DFT results

Task: estimate the PBEsol result for CePd6O8 [Fm-3m] (temperature: 300).
Answer: c-axis lattice thermal conductivity at 300 K (BTE, PBEsol) 31.84 W/(m·K)